DFT results

Q: What does RPBE//rev-vdW-DF2 give for the balanced reaction Ru(PF$_3$)$_5$(g) + 15 CH$_3$CH$_2$OH(g) ⟶ Ru(s) + 15 HF(g) + 5 PH$_3$(g) + 15 CH$_3$CHO(g) (remark: this method missed its lab check, putting depositions too far uphill)?
A: The electronic contribution to the reaction energy is 18.27 eV, the reaction Gibbs energy at 200 °C with all gaseous species at partial pressures of 1 bar is 1.19 eV, the reaction Gibbs energy at 300 °C with all gaseous species at partial pressures of 1 bar is -1.74 eV and the reaction Gibbs energy at 400 °C with all gaseous species at partial pressures of 1 bar is -4.67 eV.

Task: estimate the rev-vdW-DF2 result for the reaction of gaseous NbF$_5$ with 13/4 SiH$_2$Cl$_2$(g) to give solid NbSi$_2$, 5/4 SiF$_4$(g) and 13/2 HCl(g) (remark: this method missed its lab check, putting depositions too far uphill).
Answer: electronic contribution to the reaction energy 1.40 eV, reaction Gibbs energy at 200 °C with all gaseous species at partial pressures of 1 bar -0.45 eV, reaction Gibbs energy at 300 °C with all gaseous species at partial pressures of 1 bar -0.82 eV and reaction Gibbs energy at 400 °C with all gaseous species at partial pressures of 1 bar -1.18 eV

Task: estimate the rev-vdW-DF2 result for the reaction 2 RhH(PF3)4(g) + 9 Al(CH3)3(g) + 7/2 H2(g) → Rh2Al9(s) + 8 PF3(g) + 18 CH3(g) + 9 CH4(g) (remark: this method missed its lab check, putting depositions too far uphill).
Answer: electronic contribution to the reaction energy 24.46 eV, reaction Gibbs energy at 200 °C with all gaseous species at partial pressures of 1 bar 10.70 eV, reaction Gibbs energy at 300 °C with all gaseous species at partial pressures of 1 bar 8.10 eV and reaction Gibbs energy at 400 °C with all gaseous species at partial pressures of 1 bar 5.58 eV

Task: estimate the r²SCAN+rVV10//rev-vdW-DF2 result for the reaction 6 AlH3(N(CH3)3)(g) + RhF6(g) → Rh(s) + 6 AlF(g) + 6 N(CH3)3(g) + 9 H2(g) (remark: this method missed its lab check, putting depositions too far uphill).
Answer: electronic contribution to the reaction energy -4.38 eV, reaction Gibbs energy at 200 °C with all gaseous species at partial pressures of 1 bar -13.95 eV, reaction Gibbs energy at 300 °C with all gaseous species at partial pressures of 1 bar -15.81 eV and reaction Gibbs energy at 400 °C with all gaseous species at partial pressures of 1 bar -17.67 eV

Task: estimate the optB88-vdW//rev-vdW-DF2 result for the reaction 3 Ir(C2H4)2Cp(g) + 5/3 Si3H8(g) → Ir3Si5(s) + 3 CpH(g) + 6 C2H4(g) + 31/6 H2(g) (remark: this method missed its lab check, putting depositions too far uphill).
Answer: electronic contribution to the reaction energy -5.94 eV, reaction Gibbs energy at 200 °C with all gaseous species at partial pressures of 1 bar -12.04 eV, reaction Gibbs energy at 300 °C with all gaseous species at partial pressures of 1 bar -13.23 eV and reaction Gibbs energy at 400 °C with all gaseous species at partial pressures of 1 bar -14.40 eV

Q: What does r²SCAN+rVV10//rev-vdW-DF2 give for the reaction Pt(CH3)3Cp(g) + SiH2I2(g) → PtSi(s) + CpH(g) + 3/2 C2H4(g) + H2(g) + 2 HI(g) (remark: this method missed its lab check, putting depositions too far uphill)?
A: The electronic contribution to the reaction energy is 0.28 eV, the reaction Gibbs energy at 200 °C with all gaseous species at partial pressures of 1 bar is -2.15 eV, the reaction Gibbs energy at 300 °C with all gaseous species at partial pressures of 1 bar is -2.58 eV and the reaction Gibbs energy at 400 °C with all gaseous species at partial pressures of 1 bar is -3.00 eV.

Q: What does rev-vdW-DF2 give for the reaction Ti(N(CH3)2)4(g) + 1/2 [Al(N(CH3)2)3]2(g) + 1/2 H2(g) → TiAl(s) + 4 HN(CH3)2(g) + 3 CH3NCH2(g) (remark: this method missed its lab check, putting depositions too far uphill)?
A: The electronic contribution to the reaction energy is 6.23 eV, the reaction Gibbs energy at 200 °C with all gaseous species at partial pressures of 1 bar is 2.18 eV, the reaction Gibbs energy at 300 °C with all gaseous species at partial pressures of 1 bar is 1.38 eV and the reaction Gibbs energy at 400 °C with all gaseous species at partial pressures of 1 bar is 0.59 eV.

Task: estimate the rev-vdW-DF2 result for the reaction Ta(CH3)3Cl2(g) + 3/2 Si2H6(g) → TaSi2(s) + SiCl2(g) + 3 H2(g) + 3 CH4(g) (remark: this method missed its lab check, putting depositions too far uphill).
Answer: electronic contribution to the reaction energy -3.04 eV, reaction Gibbs energy at 200 °C with all gaseous species at partial pressures of 1 bar -5.18 eV, reaction Gibbs energy at 300 °C with all gaseous species at partial pressures of 1 bar -5.63 eV and reaction Gibbs energy at 400 °C with all gaseous species at partial pressures of 1 bar -6.07 eV